Calculated properties

compound, space group, theory, remark, result
monoclinic ordered Mo₀.₅W₀.₅O₂, #7, SevenNet-l3i5 (machine-learned potential), doubtful: it relaxed to a cell whose proportions differ from the given one's by over 8%, arithmetic mean of the Voigt and Reuss shear moduli 53.53 GPa; Hill Young's modulus EH 148.2 GPa; isotropic Poisson ratio (VRH) 0.384; isotropic aggregate VP 5.922 km s⁻¹; transverse acoustic velocity vT in polycrystalline form 2.567 km s⁻¹; Debye temperature (elastic) 380.1 K
Hg2MgZn3Se6, Cm, PET-MAD-S 1.6 (machine-learned potential), -, arithmetic mean of the Voigt and Reuss shear moduli 20.98 GPa; Hill Young's modulus EH 55.58 GPa; maximum zone-centre vibrational frequency of the computational cell 301.2 cm⁻¹; configurational energy relative to the ordered P1 structure containing 50% unlike pairs -0.255 meV atom⁻¹
Li3Cl2F, I4/mmm, SevenNet-0+D3(BJ) (machine-learned potential), -, arithmetic mean of the Voigt and Reuss shear moduli 24.22 GPa; Hill Young's modulus EH 58.60 GPa; elastic tensor component C11 78.21 GPa; elastic tensor component C12 14.87 GPa; elastic tensor component C13 18.31 GPa; elastic tensor component C33 49.12 GPa
tetragonal niobium arsenide (NbAs), #109, optB88-vdW, -, arithmetic mean of the Voigt and Reuss shear moduli 84.35 GPa; Hill Young's modulus EH 216.6 GPa; elastic tensor component C11 269.9 GPa; elastic tensor component C12 136.1 GPa; elastic tensor component C13 116.5 GPa; elastic tensor component C33 231.7 GPa
Ga6PAs2Sb3, P3m1, PET-OMat-S (machine-learned potential), -, arithmetic mean of the Voigt and Reuss shear moduli 31.56 GPa; Hill Young's modulus EH 78.62 GPa; elastic tensor component C11 96.43 GPa; elastic tensor component C12 30.63 GPa; elastic tensor component C13 25.31 GPa; elastic tensor component C33 108.3 GPa
tetragonal CaAl₂TiO₆, #123, rigid-ion Morse (force field), -, arithmetic mean of the Voigt and Reuss shear moduli 59.39 GPa; Hill Young's modulus EH 161.8 GPa; elastic tensor component C11 241.8 GPa; elastic tensor component C12 204.2 GPa; elastic tensor component C13 134.8 GPa; elastic tensor component C33 330.1 GPa
Co2FeTl, Fm-3m, SevenNet-l3i5 (machine-learned potential), -, arithmetic mean of the Voigt and Reuss shear moduli 24.47 GPa; Hill Young's modulus EH 68.50 GPa; elastic tensor component C11 125.5 GPa; elastic tensor component C12 108.3 GPa; elastic tensor component C44 47.61 GPa; isotropic Poisson ratio (VRH) 0.400
orthorhombic ordered Hf₀.₂₅Zr₀.₇₅N, #65, SevenNet-0 (machine-learned potential), -, arithmetic mean of the Voigt and Reuss shear moduli 98.19 GPa; Hill Young's modulus EH 262.4 GPa